MnPdN₂ (#122), uniaxial strain ∥ [100]: -3.6%, transverse dimensions constant / r2SCAN / average DOS within approximately ±0.2 eV of the Fermi level: 0.687 states/eV per atom / strain energy per atom: 11.90 meV atom⁻¹ / uniaxial tensile stress (negative in compression): -10.04 GPa